Crystal, Symmetry, Functional, Electron effective mass [mₑ]
NaLiLa2Ti4O12, P1, r2SCAN, 1.00
Sr3Mn2O6, I4/mmm, r2SCAN+U, 1.10
C13H10BrNO2, P-1, r2SCAN+rVV10, 5.60
C9H7N7, Pc, r2SCAN+rVV10, 2.80
C19H12INO, P21, r2SCAN+rVV10, 7.50
C6H16Cl2N4O10, P21/c, r2SCAN+rVV10, 5.00
KPbMoF6, P-31c, r2SCAN+U, 3.80
C12H18CdN2O6, C2/c, r2SCAN+rVV10, 7.60
KBe2InF8, C2/m, r2SCAN, 0.96
Rb2Yb2SbP, P4mm, r2SCAN+rVV10, 0.87
GdH2Cl, R-3m, r2SCAN+rVV10, 4.00
SbTeBr, P3m1, r2SCAN+rVV10, 0.21
NaAg2LaCl6, R-3, r2SCAN+rVV10, 6.30
K3Sb, P63/mmc, r2SCAN+rVV10, 0.18
Rb2InGaF6, R-3, r2SCAN, 0.96
C4H8Li2O8, P-1, r2SCAN+rVV10, 5.30
orthorhombic lithium orthothiostannate, -, r2SCAN, 1.00
KIrZnH6, P312, r2SCAN, 0.85
KCoZrS3, Cmcm, r2SCAN, 1.10
AuInCl4, I-4, r2SCAN+rVV10, 0.44
BaVO2(PO4), P21/c, r2SCAN, 13.00
C14H15ClN2O, P-1, r2SCAN+rVV10, 14.00
LiICl6, C2/m, r2SCAN+rVV10, 1.10
Cs2YInI6, Fm-3m, r2SCAN+rVV10, 0.99
LiTlBi2O6, R3, r2SCAN, 0.74
TbDyAg2O4, P-3m1, r2SCAN, 0.60
C14H10MnN6O4, Cc, r2SCAN+rVV10, 10.00
Gd2V2O7, P-1, r2SCAN+U, 8.40
Cs2Sn2Te2Se, C2/m, r2SCAN+rVV10, 1.80
MnRh2O4, Fd-3m, r2SCAN+U, 0.68
Cs3Pr2HoSe6, C2/m, r2SCAN+rVV10, 0.49
Na2LiGaI4, P2/m, r2SCAN+rVV10, 0.48